Computed values

compound	system	theory	remark	result
amorphous SiO2 of ordinary density, built by bond switching	one NH3 molecule, at one cell's lowest site, centred 2.28 Å from the nearest atom of the undisturbed glass, closest contact N to Si 2.01 Å	PBE0-D3(BJ) on r2SCAN+rVV10 geometries	not checked against measurements; the glass is a bond-switching model	insertion energy (from the gas phase, negative when bound) -0.65 eV
amorphous Al2O3 with 7.2×10¹⁴ OH/cm²	reaction C3H7Cl2OSi* + H2 → C3H8Cl2OSi + H* at a full inhibitor layer of trichloro(propyl)silane (bound by Si(nPr)Cl3 + H* → SiC3H7Cl2* + HCl; 2.7 per nm²), 1.11 nm² cell	HSE06-D3(BJ)//r2SCAN+rVV10	r2SCAN+rVV10 missed its lab check on layers' densities and losses; one patch of a glass that a learned potential made; the slab has a lower form	activation barrier from the adsorbed state 2.17 eV; ΔE‡ relative to the separated reactants 2.04 eV; reaction energy before product desorption, relative to the separated reactants 1.99 eV; E(separated products) − E(separated reactants) 2.46 eV; desorption energy E_des of the gas-phase product 0.47 eV
RuCpEt(CO)2 adsorbed on amorphous Si2N2O with 1.7 NH2, 3.4 OH and 3.4 NH per nm²	coverage 0.85 per nm², intact	ωB97M-V//r2SCAN+rVV10	not checked against measurements; one small patch, and a learned potential made the glass; the surface is metastable, as it has a lower form	adsorption energy (negative if bound) -0.91 eV
amorphous In-Ga-Zn-O (In:Ga:Zn = 4:2:3)	O atom (bonded to 1 In, 1 Ga and 1 Zn; 2.80 Å from the defect) at interstitial H (charge -1; as H on metal; nearest metals Zn at 1.7 Å, In at 2.0 Å, Ga at 2.5 Å, Zn at 3.0 Å and In at 3.1 Å)	r2SCAN meta-GGA	not checked against measurements; a learned potential made the glass; usually not the lowest form at this charge; includes a lasting rearrangement of the glass; without the cell's charged background, about 0.2 eV higher per unit of positive charge; with the core hole its sign may differ	initial-state O 1s core-level shift (CLS) from the mean O binding energy in the defect-free film -0.30 eV; initial-state chemical shift of the O 1s XPS binding energy from the same atom's defect-free value -0.34 eV
the reaction BH2OC(CH3)(CHC(CH3)(O))* → BHOC(CH3)(CHC(CH3)(O))* + H* on Co(0001)	-	harmonic transition-state theory on RPBE//rev-vdW-DF2	the reactant is unbound in this method, so this means little	200 °C forward rate constant, log10(k/s⁻¹) 12.4; 300 °C forward rate constant, log10(k/s⁻¹) 12.6; 400 °C forward rate constant, log10(k/s⁻¹) 12.8
monoclinic HfO2	iron at the hafnium position (Fe(Hf)), charge +2, spin 3, about C1 symmetry, nucleus: O with 3 Hf at 2.14 to 2.21 Å, 2.91 Å from the atom with the most spin	HSE06 hybrid DFT	a lower, rearranged state exists	¹⁷O Fermi contact term -8.20 MHz; anisotropic ¹⁷O hyperfine coupling constant b (A∥ = a + 2b) -20.1 MHz; quadrupolar coupling constant χ of oxygen-17 -12.7 MHz; quadrupolar asymmetry parameter η_Q 0.03; spin-up minus spin-down electron count in the atom's Voronoi cell 0.767 electrons; atomic s spin population ρ_s (PAW sphere) 0.012 electrons
gas-phase reaction AlBr2I → AlBrI + Br	-	RPBE//PBE0-D3(BJ)	not checked against measurements	enthalpy of reaction at 298 K 359.0 kJ mol⁻¹
aqueous-phase scission of the Si-O linkage by HF in the Si(CH3)2F-OSiH3 cluster representing a low-κ SiCOH dielectric	3 further explicit waters, etchant at 1 mol/L, associative path	ωB97M-V/C-PCM//B3LYP-D4	this method missed its lab check; the change with temperature is unreliable	log10 of the per-bond transition state theory rate in s⁻¹ at 80 °C in 1 M etchant -0.2
gas-phase dissociative electron attachment e⁻ + InMe2(CF3) → InMe2 + CF3⁻	-	ωB97M-V//ωB97X-D3(BJ)	not checked against measurements	thermodynamic threshold energy at 0 K 1.06 eV
gas-phase reaction SnMe3(NMe2) → SnHMe3 + MeN=CH2	-	ωB97M(2)//PBE0-D3(BJ)	not checked against measurements	enthalpy of reaction at 298 K 92.7 kJ mol⁻¹
3C-SiC	boron at the carbon position (B(C)), 3C polytype, charge +1, spin 1, about C3v symmetry, nucleus: Si with 3 C at 1.89 Å and 1 B at 1.93 Å, 1.93 Å from the atom with the most spin	r2SCAN on HSE06 geometries	the ground state is unsure; the isotropic part lacks core polarization	²⁹Si isotropic hf coupling (A_xx + A_yy + A_zz)/3 19.2 MHz; ²⁹Si anisotropic HFCC A_aniso (A∥ = A_iso + 2A_aniso) 0.71 MHz
single Bi adatom on the Ir(111) surface	-	r2SCAN+rVV10	this method missed its lab check on metal adatoms	E_ad, free-atom reference (negative for exothermic adsorption) -4.391 eV
clean C54-TiSi2(001)	intact adsorbed SiCl4, coverage 0.64 per nm²	r2SCAN on r2SCAN+rVV10 geometries	the thin slab distorts; the surface is metastable, as it has a lower form; at best metastable, as a reacted form is lower	WF after adsorption 3.42 eV
vacancy-compensated Sc-doped Hf0.5Zr0.5O2 in the antipolar Pbca structure, 6.25% Sc on cation sites, 1.56% V_O on O sites	clamped to the polar phase's (001) plane at +3% biaxial strain, in its own lowest orientation, one quasi-random Hf15Zr15Sc2O63 cell	DFT (PBEsol)	not checked against measurements	relative energy with respect to the ferroelectric Pca2_1 film -26.0 meV per formula unit
GeCl4 on mono-H-terminated Si(100)-(2×1), both dimer atoms carrying one H each	coverage 0.85 per nm², intact	r2SCAN+rVV10	not checked against measurements; at best metastable, as a reacted form is lower in r2SCAN+rVV10	adsorption energy (negative if bound) -0.33 eV
amorphous phase of InGaZnO4 (270 K/ps quench)	O atom (bonded to 1 In and 3 Zn; 3.61 Å from the defect) at an O vacancy (charge +2; the missing O was bonded to 1 In and 2 Zn; nearest metals Zn at 1.9 Å, Zn at 2.3 Å, In at 2.4 Å, Zn at 3.3 Å and In at 3.3 Å)	LAK on r2SCAN geometries	such values missed their lab check; a learned potential made the glass	¹⁷O C_Q 1.91 MHz
La_Hf–V_O pair at the 180° domain wall lying in the (100) plane of the polar o-phase (Pca2₁) of HfO2	with the tetragonal pattern reversed and the polar layers in register, charge +1, defect at (0, 0, 0) and (0.25, -0.25, -0.25) of the non-polar parent's cell, 3-fold O site, one defect per 51 Å² of wall, wall moving with oxygen crossing the cation plane	LDA on r2SCAN+rVV10 geometries	not checked against measurements; the wall slides freely from some places; uncorrected for its images' field, which can attract the wall	overall DW propagation barrier across the defect site (easier direction) 1.067 eV; E_a for domain-wall motion past the defect (overall, hard direction) 1.361 eV
the reaction RuCp(CO)2* → Ru(CO)2* + (Cp)* on Ru(10-15)	-	rev-vdW-DF2	this method missed its lab check	E_a from the adsorbed reactant 0.35 eV
second transition state in the aqueous cleavage of the Si-O bond of Si(NHSiH3)2(OH)-OSiH3 (a cluster model of silicon oxynitride) by H3PO4	3 further explicit waters, etchant at 1 mol/L, associative path; at this point: H transfer	ωB97M-V/SMD//B3LYP-D4	-	Wiberg bond order between the central Si and the leaving O 0.69; intrinsic atomic orbital (IAO) charge on the Si center 1.80 e; IAO partial charge of the leaving oxygen atom -1.01 e
carbon dangling bond with three silicon back bonds near the interface between SiO2 and the polar surfaces of 4H-SiC	0.8 Å into the 4H-SiC from interface 2, the C face, (000-1), of 4H-SiC against SiO2, total charge 0, reaction: among the atoms of C• + HCl, a step that breaks Cl-H and forms Si-Cl and O-H	RPBE	one path at one site in one model; a more direct path may be much lower; not checked against measurements	transition-state energy, E_TS, with the bare neutral dangling bond and HCl in the gas phase as the energy zero 2.52 eV
HF adsorbed on Al/Co-terminated CoAl(110)	-	rev-vdW-DF2	-	ZPE change on adsorption 0.02 eV; Bader net charge Q_ads -0.12 e; adsorption-induced work function change at a coverage of one adsorbate per 0.91 nm² 0.68 eV; top harmonic vibrational frequency of the adsorbed species 3407 1/cm
gas-phase ligand exchange Nb((CH3)3CN)(N(CH3)2)3 + BH3 → NbH((CH3)3CN)(N(CH3)2)2 + BH2N(CH3)2	-	ωB97M-V//ωB97X-D3(BJ)	not checked against measurements	ΔH_rxn at 298 K -83.7 kJ mol⁻¹; molar Gibbs energy change on reaction at 100 °C and a pressure of 1 bar -97.2 kJ mol⁻¹; molar Gibbs energy change on reaction at 200 °C and a pressure of 1 bar -101.3 kJ mol⁻¹; molar Gibbs energy change on reaction at 300 °C and a pressure of 1 bar -105.3 kJ mol⁻¹; molar Gibbs energy change on reaction at 400 °C and a pressure of 1 bar -109.4 kJ mol⁻¹
reaction GaFCl2(g) + e⁻ → GaFCl⁻(g) + Cl(g)	-	ωB97M-V//ωB97X-D3(BJ)	not checked against measurements	thermodynamic threshold energy at 0 K 1.06 eV
(11-20) surface of α-AlF3	reaction AlH2* + F* + H2(g) → AlH3* + HF(g) at a top Al atom (originally bonded to 5 F), 1.39 nm² cell	HSE06-D3(BJ)//r2SCAN+rVV10	not checked against measurements; a state may be metastable	reaction energy of the ligand uptake step 2.06 eV
amorphous indium-zinc oxide (1:1 In:Zn)	Zn atom (bonded to 5 O at 1.98 to 2.14 Å), defect-free, quenched sample 2	HSE06 on r2SCAN geometries	such values missed their lab check; a learned potential made the glass	QCC C_Q for Zn-67 14.0 MHz
breakdown of Mo(CO)2 already adsorbed on molybdenum (111) into Mo(CO)* and CO*	-	optB88-vdW//rev-vdW-DF2	this method puts whole depositions too far uphill	reaction energy for separately adsorbed reactants and products 0.12 eV
Y-doped wurtzite GaN with Y on 50% of cation sites	stress-free, one quasi-random Ga24Y24N48 cell	r2SCAN+rVV10	not checked against measurements	a-axis lattice constant 3.569 Å; unit-cell dimension along the c axis 5.198 Å
clean Cu(111) vs. SiOCH modelled as methylated a-SiO2 with 2.8 Si-CH3/nm² and 1.4 OH/nm²	initial uptake of RuO4 after the inhibitor trichloro(propyl)silane (100 Pa; a layer with a one-molecule gap in each cell wherever it stays), precursor at 10 Pa	transition-state theory on optB88-vdW//r2SCAN+rVV10 (no better than guessing on published processes)	r2SCAN+rVV10 missed its lab check on sticking probabilities; first steps on ideal surfaces, not a film's selectivity; one patch of a glass that a learned potential made; the slab may have a lower form; this approach missed its lab check on selectivity; uptake on Cu(111) may be too high; uptake on SiOCH may be too low	log10(R_Cu(111)/R_SiOCH) for uptake at 150 °C 12.0; log10(R_Cu(111)/R_SiOCH) for uptake at 250 °C 10.5; log10(R_Cu(111)/R_SiOCH) for uptake at 350 °C 9.5
gas-phase reaction B(OSiMe3)3 → B(OSiMe3)2 + OSiMe3	-	r2SCAN-D4//PBE0-D3(BJ)	not checked against measurements	enthalpy of bond dissociation at 298 K 592.7 kJ mol⁻¹
amorphous SiBCN with 8% H (modelled as Si28B24N54C8H10)	reaction B-C + NH3 → B-NH2 + H-C of one molecule with one B-C bond, at one 1.62 Å bond picked as typical, with the attacked B bonded to 2 N and 1 C, and the leaving C to 3 B and 1 Si at angles of 104°, 113° and 133° to the bond	r2SCAN+rVV10	the glass is a bond-switching model; this glass's gap and easiest reactions may be those of defects	zero-point energy (ZPE) contribution to the transition state energy, referenced to the isolated molecule and the empty glass 0.00 eV; ZPE(products) − ZPE(free reactant molecule) − ZPE(empty glass) 0.12 eV
amorphous In-Ga-Zn-O (In:Ga:Zn = 5:1:6)	30 In atoms, defect-free, quenched sample 3	r2SCAN with semicore states	such values missed their lab check, which had only other elements; a learned potential made the glass	mean absolute ¹¹⁵In quadrupolar coupling constant C_Q over all sites 240 MHz; mean absolute ¹¹⁵In C_Q of the 3 InO4 sites 409 MHz; mean absolute ¹¹⁵In C_Q of the 13 InO5 sites 231 MHz; mean absolute ¹¹⁵In C_Q of the 14 InO6 sites 212 MHz
bare W(110)	reaction [CH3S]* + HfCl4 → Cl* + [CH3S]HfCl3 at a full inhibitor layer of methanethiol (bound by MeSH → CH3S* + ½ H2; 8.1 per nm²), 1.48 nm² cell, gas at 10 Pa	transition-state theory on r2SCAN+rVV10	not checked against measurements; from a constrained structure, not a true saddle; with estimated vibrations	log10 of the prefactor of the reaction from the adsorbed state in s⁻¹ at 250 °C 11.3; log10 of the first-order rate constant for reaction of the adsorbed species, in s⁻¹, at 250 °C -6.8